{"compound": "PtSn/3C-SiC(001) interface", "method": "r2SCAN", "interface energy [J/m²]": 1.23}
{"compound": "monoclinic Ba2Bi2O5(011) covered by tetragonal WSi2(001)", "method": "r2SCAN+rVV10", "shortest distance across [Å]": 1.64, "interface dipole [eV]": 2.24}
{"compound": "Ga0.375In0.625As/InP interface on a (001) InP substrate", "method": "HSE06 + spin-orbit coupling", "electron barrier from the first layer into the second [eV]": 0.377, "hole barrier from the first layer into the second [eV]": 0.472, "computed first layer's gap [eV]": 0.536, "computed second layer's gap [eV]": 1.384}
{"compound": "tetragonal InGaP2(100) [zincblende (110)] covered by cubic CdS(110), fit 3", "method": "r2SCAN+rVV10", "work of separation [J/m²]": 0.70, "shortest distance across [Å]": 2.14, "interface dipole [eV]": 0.10}
{"compound": "P4/mmm FePt(100) on P-4m2 HgCdTe2(100) [zincblende (110)]", "method": "r2SCAN+rVV10 with HSE06 band edges", "remark": "this method failed a lab check: a barrier's change between two metals on one substrate", "electron barrier [eV]": -0.32, "hole barrier [eV]": 0.76}
{"compound": "Ga in place of Si at the interface of SiO2 on Si(110), abrupt model", "system": "1.59×10¹⁴ per cm²", "method": "HSE06", "remark": "includes band bending; an idealized interface; this method failed its lab check", "potential step from the dopant (rise of SiO2's bands against Si's) [eV]": 0.23}
{"compound": "Fd-3m LiGa(111) on F-43m SiGe(110)", "method": "r2SCAN+rVV10", "remark": "this method failed a lab check: work of separation", "work of separation [J/m²]": 1.67}
{"compound": "Pm-3m ThTe(110) on I41md NbP(103)", "method": "r2SCAN+rVV10", "work of separation [J/m²]": 2.09, "shortest distance across [Å]": 2.73, "contact potential [eV]": -2.37}
{"compound": "cubic Rb2Se(111)/PbFCl-type LaSF(001) heterostructure", "method": "r2SCAN+rVV10 with HSE06 band edges", "valence offset (film less substrate) [eV]": 2.22, "conduction offset (film less substrate) [eV]": 2.50}
{"compound": "Ta on GaN(10-10)", "method": "r2SCAN with HSE06 band edges", "remark": "this method failed its lab check", "electron barrier [eV]": 0.59, "hole barrier [eV]": 2.56}
{"compound": "MAX-phase Zr2InN(0001)/orthorhombic Ag2GeS3(010) interface", "method": "r2SCAN+rVV10 with HSE06 band edges", "remark": "this method failed a lab check: a barrier's change between two metals on one substrate", "electron barrier [eV]": 0.14, "hole barrier [eV]": 1.48}
{"compound": "C-type Dy2O3(110) covered by trigonal HfS2(0001)", "method": "r2SCAN+rVV10", "work of separation [J/m²]": 0.46, "shortest distance across [Å]": 2.81, "interface dipole [eV]": 0.68}
{"compound": "Mo0.5W0.5Te2 on PtSTe", "method": "r2SCAN+rVV10", "binding energy [meV/Å²]": 15.84, "spacing [Å]": 3.895, "interface dipole [eV]": -0.061}
{"compound": "WIr3 on F-terminated diamond(001)", "method": "r2SCAN with HSE06 band edges", "remark": "this method failed its lab check", "electron barrier [eV]": 1.61, "hole barrier [eV]": 3.69}
{"compound": "substitutional Sb on the Si site at the 4H-SiC(0001)/SiO2 interface", "system": "1.74×10¹⁴ cm⁻²", "method": "r2SCAN", "remark": "includes band bending; an idealized interface; this method failed its lab check", "potential step from the dopant (rise of SiO2's bands against SiC's) [eV]": 0.14}
{"compound": "RuAl on Ga2AsSb(001)", "method": "r2SCAN", "interface energy [J/m²]": 0.99}
{"compound": "β-Zr2N2S(0001) covered by cubic PbSe(100)", "method": "r2SCAN+rVV10", "work of separation [J/m²]": 0.60, "shortest distance across [Å]": 2.71, "interface dipole [eV]": -0.42}
{"compound": "Cd(0001)/CeO2(111) interface", "method": "r2SCAN+rVV10", "spacing [Å]": 2.51}
{"compound": "Al/CdSe(10-10) interface", "lab value": "Al on CdSe: Schottky barrier for electrons = 0.98 eV (evaporated film, capacitance measurements)", "method": "r2SCAN with HSE06 band edges", "remark": "this method failed a lab check: a barrier's change between two contacts on one III–V crystal; this method failed a lab check: a barrier's change between two nitrides or other such compounds on Si or Ge", "electron barrier [eV]": -0.26, "hole barrier [eV]": 1.68}
{"compound": "Ga in place of Si at the interface of Ag(111) on Si(111)", "system": "1.95×10¹⁴ per cm²", "method": "r2SCAN", "remark": "another sort of site lies lower; an idealized interface; this method failed its lab check", "energy relative to the main interface site (in place of Si, in the interior of Si) [eV]": 0.48, "energy relative to the main interface site (in place of Si, in the sixth atomic layer of Si) [eV]": 0.44, "energy relative to the main interface site (in place of Si, in the third atomic layer of Si) [eV]": 0.32, "energy relative to the main interface site (in place of Si, in the second atomic layer of Si) [eV]": 0.21, "energy relative to the main interface site (in place of Si, in the first atomic layer of Si) [eV]": 0.00, "energy relative to the main interface site (in place of Ag, in the first atomic layer of Ag) [eV]": -0.51}
{"compound": "orthorhombic Ag5SbS4(110) covered by hexagonal TaSi2(0001)", "method": "r2SCAN+rVV10", "shortest distance across [Å]": 2.28, "interface dipole [eV]": -0.67}
{"compound": "ZnTe/InP0.5625As0.4375 interface on a (110) GaSb substrate", "method": "HSE06 + spin-orbit coupling", "hole barrier from the first layer into the second [eV]": 0.042, "computed first layer's gap [eV]": 1.953, "computed second layer's gap [eV]": 0.555}
{"compound": "Fm-3m SrF2(111) on P-6m2 WN(10-10)", "method": "r2SCAN+rVV10", "remark": "an idealized interface; this method failed its lab check", "inverse interface capacitance with relaxed ions [m²/F]": -1.2, "added equivalent oxide thickness with relaxed ions [Å]": -0.4}
{"compound": "cubic BN(110) covered by hexagonal Y5Ge3(10-10)", "method": "r2SCAN+rVV10", "remark": "this method failed a lab check: work of separation", "work of separation [J/m²]": 1.94}
{"compound": "Bi3Ir on SiO2", "method": "r2SCAN", "remark": "a learned potential made the glass", "effective work function [eV]": 3.924, "work function of the parted electrode [eV]": 3.938, "unrelaxed work of separation [J/m²]": 0.032}
{"compound": "VN/ZnO(0001) interface", "method": "r2SCAN with HSE06 band edges", "remark": "this method failed its lab check", "electron barrier [eV]": 0.29, "hole barrier [eV]": 2.21}
{"compound": "tetragonal Cu2CdSiTe4(110) covered by hexagonal Cr2AlC(0001)", "method": "r2SCAN+rVV10", "shortest distance across [Å]": 2.51, "interface dipole [eV]": 0.07}
{"compound": "Fm-3m CaF2(110) on Fm-3m Mg2Sn(110)", "method": "r2SCAN+rVV10", "work of separation [J/m²]": 0.72, "shortest distance across [Å]": 2.02, "interface dipole [eV]": -2.97}
{"compound": "Pbcn MgTe2O5(110) on I-4 ZnIn2Te4(100)", "method": "r2SCAN+rVV10", "work of separation [J/m²]": 0.36, "shortest distance across [Å]": 2.04, "interface dipole [eV]": -0.60}
{"compound": "CuAl2/4H-SiC(000-1) interface", "method": "r2SCAN with HSE06 band edges", "remark": "this method failed its lab check", "electron barrier [eV]": 2.31, "hole barrier [eV]": 0.83}
{"compound": "cubic CdSe(110)/cubic GaSb(110) heterostructure", "method": "r2SCAN+rVV10 with HSE06 band edges", "remark": "this method missed its lab check", "conduction offset (film less substrate) [eV]": -0.64}
{"compound": "Ag(001) on Sr-ended SrZrO3(010) (orthorhombic perovskite structure)", "method": "r2SCAN+rVV10", "remark": "this method failed a lab check: a work of adhesion's change between two substrates", "work of separation [J/m²]": 0.84, "work of adhesion (at most twice the metal's surface energy) [J/m²]": 0.84, "contact angle [degrees]": 110}